[PET-MAD-S 1.6 (machine-learned potential)] Mg5ZnS4TeSe [Pm]: atomic volume = 24.3 A^3/atom
[TASK] C4H3Cl2NS [P21/c, monoclinic], at a pressure of 6 GPa: CBM effective mass = 1.35 m0
[DFT-LDA] Al3NiRu2 [P4/mmm, tetragonal], constrained to the Fe2NiAl3 lattice: DOS near EF (about ±0.2 eV) = 0.514 states/eV per atom
[mBEEF] CS2 [P42/mnm], +0.75% biaxial strain in the (001) plane: CBM effective mass = 1.77 m0